Simulation summary

AlNiGe (space group P4/nmm) by GGA-PBEsol → formation energy per atom -0.39 eV atom⁻¹
VGe (space group P2_13) by HSE → formation energy per atom -0.31 eV atom⁻¹
ZrRb2Cl2I4 (space group C2/m) by GGA-PBEsol → formation energy per atom -1.60 eV atom⁻¹
Bi2Sn2Te5 (space group Cm) by N12 → formation energy per atom -0.20 eV atom⁻¹
Al5ScN6 (space group P3m1) by optB88-vdW (remark: doubtful: it includes the strain energy of another functional's geometry) → formation energy per atom -1.82 eV atom⁻¹
Hf3TiN (space group Pm-3m) by GGA-PBEsol → formation energy per atom -0.76 eV atom⁻¹
AgCs3Br4 (space group Pm-3m) by GGA-PBEsol → formation energy per atom -1.35 eV atom⁻¹
AgYOS (space group R-3m) by MACE-MPA-0 (machine-learned potential) → formation energy per atom -1.99 eV atom⁻¹
ZrHfC (space group P3m1) by HSE → formation energy per atom -0.73 eV atom⁻¹
Li2YSbTe4 (space group P2/m) by r²SCAN+D3(BJ)-ATM (remark: doubtful: it includes the strain energy of another functional's geometry) → formation energy per atom -1.02 eV atom⁻¹
ZnLiNaSeS (space group Cm) by r²SCAN → formation energy per atom -1.21 eV atom⁻¹
Ga4SrBaO8 (space group F-43m) by r²SCAN → formation energy per atom -2.15 eV atom⁻¹
Al2Ga3Sc (space group P-3m1) by r²SCAN → formation energy per atom -0.26 eV atom⁻¹
orthorhombic AgCNS (space group Pnnm) by LDA → formation energy per atom 0.21 eV atom⁻¹ [experiment: AgCNS (C2/c): formation enthalpy 21 kcal/mol]
PtLi2O3 (space group C2/m) by r²SCAN+D3(BJ)-ATM → formation energy per atom -1.53 eV atom⁻¹
Au4Ru4MoTa3 (space group Imm2) by MACE-MPA-0 (machine-learned potential) → formation energy per atom -0.07 eV atom⁻¹
Ca4Sr2TeSe2S3 (space group C2) by rev-vdW-DF2 (remark: doubtful: it includes the strain energy of another functional's geometry) → formation energy per atom -2.15 eV atom⁻¹
ZnPt2ScLa (space group I-4m2) by r²SCAN+SOC → formation energy per atom -1.06 eV atom⁻¹
AlAuTa (space group P4/nmm) by optB86b-vdW → formation energy per atom -0.25 eV atom⁻¹
AlV6Ge (space group Amm2) by GGA-PBEsol → formation energy per atom -0.23 eV atom⁻¹
AlZn2Au (space group I-4m2) by HSE → formation energy per atom -0.11 eV atom⁻¹
Al2GaSb3 (space group C222) by GGA-PBEsol → formation energy per atom -0.12 eV atom⁻¹
LiAg2Sb (space group P6_3/mmc) by mBEEF → formation energy per atom -0.25 eV atom⁻¹
Mg4SrK (space group F-43m) by HSE (remark: doubtful: it includes the strain energy of another functional's geometry) → formation energy per atom 0.05 eV atom⁻¹
BiRbFr2H6 (space group Fm-3m) by LAK (remark: doubtful: it includes the strain energy of another functional's geometry) → formation energy per atom -0.03 eV atom⁻¹
AlInPSb (space group P222_1) by r²SCAN → formation energy per atom -0.33 eV atom⁻¹
PtMgP (space group P-6m2) by RPA@r²SCAN → formation energy per atom -0.61 eV atom⁻¹
CrV3Ta2 (space group R-3m) by r²SCAN → formation energy per atom -0.14 eV atom⁻¹
AuAlSe2 (space group Pccm) by PET-OMat-S+D3(BJ) (machine-learned potential) → formation energy per atom -0.50 eV atom⁻¹
KVBr5Cl (space group Imm2) by vdW-DF3-opt1 → formation energy per atom -1.25 eV atom⁻¹
Ga2Li2S3Se (space group C2) by r²SCAN+rVV10 (remark: doubtful: it includes the strain energy of another functional's geometry) → formation energy per atom -1.18 eV atom⁻¹
Al3In3N2Sb4 (space group P3m1) by GGA-PBEsol → formation energy per atom 0.16 eV atom⁻¹